First-principles data

| formula | symmetry | system | theory | remark | result |
|---|---|---|---|---|---|
| a-InGaZnO₄ | - | O atom (bonded to 1 Ga and 2 Zn; 2.63 Å from the defect) at an O vacancy with one H 2.1 Å away (charge -1; as H on metal; the missing O was bonded to 1 Ga and 2 Zn; the metals nearest to the vacant site are Zn at 1.4 Å, Ga at 1.6 Å, Zn at 2.8 Å, Zn at 3.4 Å and Zn at 3.6 Å) | r²SCAN | such values missed their lab check; a learned potential made the glass; metals trap two of the electrons, and in HSE06 such forms are almost never as stable as charge +1 | ¹⁷O quadrupolar coupling constant C_Q 5.73 MHz; EFG asymmetry parameter η 0.51 |
| CHCHCHCHCHC* → CHCCHCHCHC* + H* on Al/Ru-terminated RuAl(110) | - | - | harmonic transition-state theory on rev-vdW-DF2 | this method missed its lab check on barriers | log10 k_f(200 °C) in s⁻¹ 8.5; log10 k_f(300 °C) in s⁻¹ 9.4; log10 k_f(400 °C) in s⁻¹ 10.1; log10 of the site-normalized backward rate constant in s⁻¹ at unit coverages, 300 °C 2.9 |
| N₂OSi₂ | Cmc2₁ | Bi incorporated on the Si sublattice (Bi_Si), charge -2, spin 1/2, about C1 symmetry, nucleus: N with 3 Si at 1.72 to 1.74 Å, 3.18 Å from the atom with the most spin | DD-PBE0 on HSE06 geometries | this charge is never the stable one | a_iso(¹⁴N) 14.2 MHz; dipolar hyperfine coupling T of ¹⁴N (A∥ = A_iso + 2T) 2.10 MHz; ¹⁴N nuclear quadrupole coupling constant -2.35 MHz; site spin magnetisation (Voronoi-cell integration) 0.068 electrons |
| clean C54 TiSi₂(001) surface | - | Cl atom (in CH3Cl2Si; bonded to Si, and to Ti of the surface; one of 2 alike) of reacted SiMeCl3 (split into CH3Cl2Si (on Si and Ti) and Cl (on Ti)), surface coverage 0.64 nm⁻² | r2SCAN ΔSCF on r2SCAN+rVV10 geometries | its lab check passed, but had no case like this; the thin slab distorts; the surface is metastable, as it has a lower form; other products may be lower | E_B(Cl 2p3/2) (E_F = 0, calibrated to one experimental line) 200.20 eV |
| HfSiO4 | I41/amd | Si on Hf's site next to Y on Hf's site, charge -2, C1 symmetry, atom: the defect's Si, with 3 O as neighbours | r²SCAN | - | largest wavenumber from the one-atom partial Hessian (rest of the lattice frozen) 493 1/cm; middle principal Einstein frequency of the atom with the rest of the lattice held fixed 426 1/cm; ν̃_E (softest axis, all other atoms fixed) 382 1/cm |
| diffusion of the pair of substitutional Si and a vacancy on Ti sites along the Σ5 (001) twist grain boundary in rock-salt TiN | - | - | GGA-PBEsol | not checked against measurements | segregation energy relative to the same defect in bulk TiN (negative = favourable) -2.08 eV |
| gas-phase dissociative electron attachment e⁻ + GeH3(OtBu) → GeH3 + OtBu⁻ | - | - | CCSD(T)//ωB97X-D3(BJ) | not checked against measurements | thermochemical onset at 0 K 1.95 eV |
| zinc-blende GaP | F-43m | Rh on Ga's site, net spin 2 μB at charge 0 and 3 μB at charge -1, in a metastable form at charge 0 | DD-r2SCAN | such barriers missed their lab check, and real ones can be far lower | Marcus barrier for electron capture in charge state 0 2.19 eV; Marcus activation energy for hole capture by the defect in charge state -1 0.88 eV |
| amorphous Al2O3 on amorphous SiO2 | - | O atom (bonded to 1 H at 0.97 Å, 1 Si at 1.68 Å and 1 Al at 2.01 Å; bonded to the added H; 0.5 Å into the amorphous SiO2 from the interface) at an O vacancy with added 2 H (charge +4; 1.4 Å into the amorphous Al2O3 from the interface) in a stack | r2SCAN ΔSCF on HSE06 geometries | atoms' shifts narrowly missed their lab check; one small model of the interface; includes a wider rearrangement of the stack; an unsure alignment; the passivant doesn't stay bonded at the defect; includes this model's interface dipole | E_B − ⟨E_B⟩ for O 1s (average taken inside the amorphous Al₂O₃ without the defect) 4.14 eV |
| zinc-blende ZnS | F-43m | Ge on Zn's site | r²SCAN | - | r_min(Ge–S), charge state q = +2 2.25 Å; off-centre displacement of the Ge atom at charge +2 0.01 Å |
| Al₂Au | Fm3̄m | Cr diffusion by exchange with a vacancy, on the Al sublattice, in a pair with one Al vacancy | optB86b-vdW on r2SCAN geometries | not checked against measurements | E_b(solute–vacancy), with E_b > 0 for attraction 0.05 eV |
| aqueous cleavage of the Si-O bond of SiF3-OAl(OH)3⁻ (a cluster model of a silicate of Al) by HF with H3O⁺ | - | with 3 extra water molecules treated explicitly, 1 mol L⁻¹ preassembled etchant, via an associative pathway | r2SCAN-D4/SMD//B3LYP-D4 | this method missed its lab check; in ωB97M-V/SMD it lies below a neighboring minimum, so is no barrier from that side; includes the metal's uptake of water; the metal may hold too few waters; forms with a further bridge, which can be much lower, were left out | Gibbs free energy of the fourth transition state (H transfer) relative to the separated reactants at 25 °C -50.5 kJ/mol |
| Ge(100)-(2×1), with one SH and one H on each dimer, and every SH on the same side of the row | - | band of the bend of SH bonded to Ge (mixed with the rock of CH3 bonded to Si; one mode per cell) at the reacting site after the step S-H* + SiMe3(NMe2) → S-SiMe3* + HNMe2, 1.3 nm² cell | GGA-PBEsol | the product may have lower forms | harm. freq. 765 1/cm |
| reaction Ti(N(CH3)2)2Cl2* → Ti(N(CH3)2)2Cl* + Cl* on Al-terminated γ-TiAl(110) precovered with 5.8 C2H5 per nm² | - | slab cell with a surface area of 1.37 nm² | harmonic transition-state theory on r2SCAN+rVV10//rev-vdW-DF2 | the same calculation in rev-vdW-DF2 missed its lab check on clean surfaces' barriers; the surface itself rearranges; the barrier may be too high, as the path starts above the reactants' lowest state; the energy of spin polarization is rev-vdW-DF2's; the program warned about an electronic state; the layer rearranges into a higher form than its reference, and a lower one may exist; may include a further rebuilding of the surface; the slab's lower magnetic state isn't used; may be too fast, as any rise to the separated fragments isn't counted | log10 k_f(200 °C) in s⁻¹ -0.4; log10 k_f(300 °C) in s⁻¹ 1.6; log10 k_f(400 °C) in s⁻¹ 3.0 |
| NiSi | Pnma | free-standing 1.11 nm thick (001) film, 16 atomic layers, both faces Si-terminated and cut 0.59 Å above the next Ni layer, with 5.9 Cl atoms/nm² adsorbed in an ordered layer on the top face, 300 K, current along [010] | PBEsol on rescaled r2SCAN geometries | not checked against measurements | ballistic electrical conductance per unit width with a rigid -0.2 eV shift of the Fermi level 7.68 G₀/nm; ballistic electrical conductance per unit width with a rigid -0.1 eV shift of the Fermi level 8.28 G₀/nm; ballistic electrical conductance per unit width with a rigid +0.1 eV shift of the Fermi level 7.80 G₀/nm; ballistic electrical conductance per unit width with a rigid +0.2 eV shift of the Fermi level 7.46 G₀/nm |
| freestanding (111)-oriented monoclinic Hf₀.₅Zr₀.₅O₂ (P21/c) thin film with a thickness of 6 cation layers | - | Hf and Zr in alternate planes, bare, doped with 1 Ge for Hf per 49 Å² cell, dopants in the outermost cation layer | r2SCAN on r2SCAN+rVV10 geometries | the same calculation in r2SCAN+rVV10 missed its lab check; includes a lasting rearrangement of the host | segregation energy of Ge from the film's middle, negative if favorable -0.918 eV per Ge |
| monoclinic (P21/c) Hf0.75Zr0.25O2 with Mg on 3.12% of the cation sites and compensating vacancies on 1.56% of the O sites | - | stress-free, one quasi-random Hf23Zr8MgO63 cell | HSE06 on r2SCAN+rVV10 geometries | not checked against measurements | HOMO offset relative to the polar orthorhombic Pca2_1 phase, with levels aligned at the anions 0.02 eV; ΔE_C relative to the polar Pca21 phase (aligned at the anions) 0.00 eV |
| gaseous AcOH | - | name: acetic acid | binary-encounter-Bethe (BEB) theory on G0W0 levels//ωB97X-D3(BJ) | not checked against measurements | total electron ionization cross section at 12 eV 0.0621 Å²; total electron ionization cross section at 15 eV 0.464 Å²; total electron ionization cross section at 20 eV 1.95 Å²; total electron ionization cross section at 30 eV 4.55 Å²; total electron ionization cross section at 50 eV 7.08 Å²; total electron ionization cross section at 70 eV 7.88 Å² |
| H₂PO₄⁻-mediated Si–N bond scission in the SiCN model cluster Si(CH₃)(NH₂)₂-NHSiH₃ in water | - | microsolvated by 3 extra waters, 1 mol/L etchant, associative route | LC-ωPBE-D3(BJ)/SMD//B3LYP-D4 | this method missed its lab check | Gibbs free energy change from the separated reactants to the product complex at 25 °C -63.6 kJ/mol |
| OOH(ads) on CO-precovered Rh(111) with a CO areal density of 9.9 × 10^14 cm⁻² | - | slab cell with a surface area of 1.01 nm² | rev-vdW-DF2 | an adsorbed state may be short-lived | closest O(ads)–Rh(surf) contact 2.13 Å; length of the O–O bond in the adsorbed state 1.47 Å; adsorbate O–H bond length 0.99 Å |
| a Si vacancy near the interface of Hf0.5Zr0.5O2/SiO2 on Si(001) | - | 1.7 Å into the Si from interface 1, the upper (001) face of Si against SiO2, at a site bonded to 4 Si, Fermi level at the VBM of Si, against Si | r²SCAN | one site in one model; a nearby site is lower; a lower state of another sort isn't counted; includes a wider rearrangement of the stack; not converged with the cell's size; not checked against measurements | E_f (q = -2) 5.18 eV |
| HF₂⁻-mediated Ge–Si bond scission in the SiGe model cluster GeH₂(SiH₃)-SiH₃ in water | - | etchant at 1 mol/L, no additional explicit waters, direct adduct-free path | LC-ωPBE-D3(BJ)/SMD//B3LYP-D4 | this method missed its lab check; with so few waters the separated reactants lie too high, so the etchant seems too reactive | Gibbs energy change ΔG for forming the prereaction complex from the separated reactants at 25 °C 29.7 kJ/mol; Gibbs energy of the transition state relative to the separated reactants (2 Ge-F bonds form, Ge-Si breaks and H transfer, 25 °C) 154.5 kJ/mol; Gibbs free energy change from the separated reactants to the product complex at 25 °C 32.0 kJ/mol |
| Y₂O₃(111) (bixbyite, hydroxylated, 3.1 bridging OH/nm²) | - | band of the symmetric C-H stretch of CH3 bonded to Si (3 modes per cell) at the reacting site after the step O-H* + SiMe3(NMe2) → O-SiMe3* + HNMe2, 1.9 nm² per periodic cell | r2SCAN+rVV10 | not checked against measurements; the product may have lower forms | IR band intensity per simulation cell (electric field along the surface normal) 4.1 km/mol |
| non-crystalline Ga-Zn oxide of metal composition Ga:Zn = 1:1 | - | O atom (bonded to 2 Ga; 1.59 Å from the defect) at interstitial H (charge -1; as a hydroxyl; nearest metals Zn at 2.5 Å, Ga at 2.5 Å, Zn at 2.5 Å, Ga at 2.6 Å and Ga at 3.0 Å) | LAK on r2SCAN geometries | such values missed their lab check; a learned potential made the glass; metals trap two of the electrons; includes a lasting rearrangement of the glass | ¹⁷O quadrupolar coupling constant C_Q -4.88 MHz |